Crystal	Symmetry	Case	Functional	Result
K2NiF4-type Sr2VO4	-	biaxially strained by -0.5% in the (100) plane	GGA-PBEsol	density of states within about 0.2 eV of the Fermi level 0.330 states/eV per atom; spin polarisation near the Fermi level 82.99 %; largest spin moment on one atom 0.747 μB; energy relative to the unstrained cell 0.719 meV/atom; mean in-plane stress, positive in tension -1.470 GPa
hexagonal intermetallic UPt2Sn	#194	biaxially strained by +1.6% in the (0001) plane	BEEF-vdW	density of states within about 0.2 eV of the Fermi level 1.269 states/eV per atom; spin polarisation near the Fermi level 39.46 %; largest spin moment on one atom 2.160 μB
monoclinic niobium vanadium carbide Nb2V2C3	#12	-	HSE06	density of states within about 0.2 eV of the Fermi level 0.366 states/eV per atom; shear modulus (Hill average) 155.7 GPa; Young's modulus (Hill average) 387.0 GPa; Poisson's ratio (Hill average) 0.243; longitudinal speed of sound in a polycrystal 8.167 km/s; transverse speed of sound in a polycrystal 4.760 km/s
TiAg6Al	Pmm2	-	LDA	density of states within about 0.2 eV of the Fermi level 0.529 states/eV per atom; largest spin moment on one atom 0.000 μB
orthorhombic intermetallic CoNiAl3	#44	biaxially strained by +1% in the (100) plane	r²SCAN	density of states within about 0.2 eV of the Fermi level 0.593 states/eV per atom; energy relative to the unstrained cell 2.174 meV/atom; mean in-plane stress, positive in tension 2.807 GPa
bcc Cr	-	biaxially strained by +1% in the (001) plane	GGA-PBEsol	density of states within about 0.2 eV of the Fermi level 0.706 states/eV per atom; mean Fermi velocity 5.197 10⁵ m/s; energy relative to the unstrained cell 3.352 meV/atom; mean in-plane stress, positive in tension 5.615 GPa
rhombohedral strontium titanium bismuth selenide Sr2TiBiSe6	#148	-	GGA-PBEsol	density of states within about 0.2 eV of the Fermi level 0.548 states/eV per atom
AuCd-type MoPt	-	+1% uniaxial deformation along [100]	r²SCAN	density of states within about 0.2 eV of the Fermi level 0.664 states/eV per atom; mean Fermi velocity 4.012 10⁵ m/s; energy relative to the unstrained cell 2.365 meV/atom; uniaxial stress, positive in tension 4.925 GPa
tetragonal intermetallic Mo7Cu	#139	-	r²SCAN	density of states within about 0.2 eV of the Fermi level 0.869 states/eV per atom
orthorhombic vanadium chromium indium boride VCr2InB4	#47	-	LDA	density of states within about 0.2 eV of the Fermi level 0.522 states/eV per atom
rhombohedral cobalt zinc silicide Co4ZnSi3	#146	biaxially strained by -2.4% in the (0001) plane	OFR2	density of states within about 0.2 eV of the Fermi level 0.337 states/eV per atom; spin polarisation near the Fermi level -15.87 %; largest spin moment on one atom 0.571 μB
tetragonal hafnium palladium arsenide Hf2PdAs4	#115	-	LDA	density of states within about 0.2 eV of the Fermi level 0.351 states/eV per atom
orthorhombic gold tantalum sulfide AuTaS3	#63	at p = 16 GPa	OFR2	density of states within about 0.2 eV of the Fermi level 0.053 states/eV per atom
Mg3Y4Ag	P4/mmm	-1.5% biaxial strain in the (110) plane, other dimensions held	rVV10	density of states within about 0.2 eV of the Fermi level 1.109 states/eV per atom
Ni3Cu2Zn3	Immm	-	SOGGA	density of states within about 0.2 eV of the Fermi level 0.386 states/eV per atom
tetragonal intermetallic NbRu2Ni	#123	biaxially strained by -1.2% in the (100) plane	GGA-PBEsol	density of states within about 0.2 eV of the Fermi level 0.816 states/eV per atom; mean Fermi velocity 4.335 10⁵ m/s; energy relative to the unstrained cell 5.595 meV/atom; mean in-plane stress, positive in tension -5.458 GPa
MnNi5	P-62m	-	HSE12s	density of states within about 0.2 eV of the Fermi level 0.299 states/eV per atom; spin polarisation near the Fermi level -29.82 %; largest spin moment on one atom 4.383 μB
tetragonal ScPdNS	#123	in the unit cell of ScNiNS	r²SCAN	density of states within about 0.2 eV of the Fermi level 0.230 states/eV per atom; mean Fermi velocity 9.077 10⁵ m/s
rhombohedral calcium chromium bromide CaCrBr6	#148	-	r2SCAN+rVV10	density of states within about 0.2 eV of the Fermi level 0.587 states/eV per atom; spin polarisation near the Fermi level 83.09 %; largest spin moment on one atom 2.802 μB
hexagonal niobium sulfide NbS	#187	biaxially strained by +2.25% in the (0001) plane	LDA	density of states within about 0.2 eV of the Fermi level 0.615 states/eV per atom; mean Fermi velocity 5.575 10⁵ m/s; energy relative to the unstrained cell 14.56 meV/atom; mean in-plane stress, positive in tension 7.068 GPa
orthorhombic intermetallic TiMo7	#65	biaxially strained by -3% in the (100) plane	TPSS	density of states within about 0.2 eV of the Fermi level 0.693 states/eV per atom
orthorhombic hafnium tantalum silicide Hf3Ta3Si4	#38	-1% uniaxial deformation along [100]	GGA-PBEsol	density of states within about 0.2 eV of the Fermi level 0.304 states/eV per atom; energy relative to the unstrained cell 1.053 meV/atom; uniaxial stress, positive in tension -1.908 GPa
FePt6Ni	P4/mmm	+1% biaxial strain in the (001) plane	r²SCAN	density of states within about 0.2 eV of the Fermi level 0.851 states/eV per atom; largest spin moment on one atom 3.602 μB
Ca2PdAu3In2	P3m1	-1% biaxial strain in the (0001) plane	rev-vdW-DF2	density of states within about 0.2 eV of the Fermi level 0.480 states/eV per atom